Computed values

Within GGA-PBEsol, silicon-doped HfO2 in the polar Pca2_1 phase, Si on 6.25% of cation sites (lattice-matched to the polar phase's (001) plane under +2% biaxial strain, own minimum-energy orientation, cation disorder from a single Hf30Si2O64 SQS) (remark: not checked against measurements) is found to have a shortest pseudocubic lattice parameter of 4.934 Å, a median of the three pseudocubic lattice parameters of 5.087 Å and a longest pseudocubic lattice parameter of 5.370 Å.

Within PBEsol + Landauer transport, Co at the Σ7 (321)[-111] symmetric tilt grain boundary in bcc W (substituting for W, 2.66 solute atoms per nm²) (remark: the same calculation in r2SCAN missed its lab check on pure metals' clean boundaries; the functionals differ widely on the added resistance; what a magnetic solute adds depends strongly on the functional; the functionals differ on the solute's moment; may not be converged; its magnetic state is unsure) is found to have an AR_↑ of 2.69 fΩ m² and an AR_↓ of 2.69 fΩ m².

Within optB88-vdW//r2SCAN+rVV10, the reaction [C4H9S]* + Ru(tmm)(CO)3 → [C4H9S]Ru(tmm)(CO)2* + CO (Ru(tmm)(CO)3 = tricarbonyl(trimethylenemethane)ruthenium) at a full inhibitor layer of butanethiol (bound by BuSH → C4H9S* + ½ H2; 5.4 per nm²), less one molecule per cell, on clean Pt(111) surface (surface cell area 1.67 nm²) (remark: not checked against measurements; from a constrained structure, not a true saddle; the true top may be higher) is found to have an E_TS relative to the separated reactants of 1.65 eV and an activation energy from the adsorbed state of 2.45 eV.

the gas-phase dissociative ionization e⁻ + MoO(OH)2 → MoO(OH) + OH⁺ + 2 e⁻ was studied in PBE0-D3(BJ)//ωB97X-D3(BJ) (remark: not checked against measurements; a ground state's spin is unsure), where its thermochemical threshold E_th(0 K) equals 17.23 eV.

the gas-phase dissociative electron attachment e⁻ + SnH3(OMe) → SnH2(OMe)⁻ + H was studied in CCSD(T)//ωB97X-D3(BJ) (remark: not checked against measurements), where its thermochemical threshold E_th(0 K) equals 0.94 eV.

the gas-phase dissociation c-C6H12⁺ → C6H11 (SMILES [CH]1CCCCC1) + H⁺ (parent molecule: cyclohexane) was studied in ωB97M-V//ωB97X-D3(BJ) (remark: not checked against measurements), where its energy of dissociation at 0 K equals 7.92 eV.

Within HSE06 (partly with r2SCAN force constants) + T-matrix and Boltzmann transport, a substitutional Pd impurity at the Ga site in zincblende GaAs (-1 charge state, excluding phonon scattering by free carriers) (remark: the same calculation in r2SCAN missed its lab check on dopants that give free carriers; the defect's scattering is probably a little low; rough, as its electronic state depends on the k-points; rough, as an atom is too loosely held to be harmonic; the force constants are rough) is found to have a n_defect for a 10% reduction in κ_L at room temperature of 4.9e+18 cm^-3 and a n_defect for a 50% reduction in κ_L at room temperature of 7.2e+19 cm^-3.

wurtzite ZnO containing 4.17 at.% magnesium relative to total cations (stress-free, Zn46Mg2O48 SQS supercell, one configuration) was studied in GGA-PBEsol (remark: not checked against measurements), where its piezoelectrically stiffened longitudinal sound velocity along the c axis equals 6.41 km/s.

Within HSE, interstitial Ti in wurtzite GaN (space group P63mc, hexagonal) (charge +2, spin 1, about C3v symmetry, nucleus: Ga with 4 N at 1.94 to 1.97 Å, 4.08 Å from the atom with the most spin, mean of 3 alike) (remark: the isotropic part lacks core polarization) is found to have a smallest-magnitude principal value of the ⁶⁹Ga hyperfine tensor of -5.74 MHz, a gallium-69 hyperfine parameter along the principal axis of second-strongest coupling of -6.01 MHz and a ⁶⁹Ga A-tensor eigenvalue of largest magnitude of -7.03 MHz.

As on Al's site in alpha-Al2O3 (space group R-3c) (charge -1, spin 1/2, about C3 symmetry, nucleus: O with 3 Al at 1.82 to 1.92 Å and 1 As at 1.98 Å, 1.98 Å from the atom with the most spin, mean of 3 alike) was studied in r2SCAN on HSE06 geometries, where its eQV_zz/h at the ¹⁷O nucleus equals 1.69 MHz and its net spin within the atom's Voronoi cell equals 0.030 electrons.

Within HSE, wurtzite GaN doped with Si (18.8% of cation sites), charge-compensated by cation vacancies (6.25% of cation sites) (stress-free, Ga36Si9N48 SQS supercell, one configuration) (remark: not checked against measurements) is found to have a static relative permittivity ε_r normal to c at constant strain of 9.17 and a static relative permittivity ε_r along c at constant strain of 10.29.

Within transition-state theory with Eckart tunneling on ωB97M-V//ωB97X-D3(BJ), the gas-phase reaction SiCl(CH3)3 + SiH3OSiOSiH3 → Si(CH3)3(SiCl(OSiH3)2) (second reactant: a molecular model of a twofold Si, which is a silylene; surface modeled: silica) (remark: not checked against measurements) is found to have a decadic logarithm of the reaction rate constant in cm³ per molecule per second at 100 °C in the high-pressure limit of -25.0, a decadic logarithm of the reaction rate constant in cm³ per molecule per second at 200 °C in the high-pressure limit of -23.0, a decadic logarithm of the reaction rate constant in cm³ per molecule per second at 300 °C in the high-pressure limit of -21.7 and a decadic logarithm of the reaction rate constant in cm³ per molecule per second at 400 °C in the high-pressure limit of -20.8.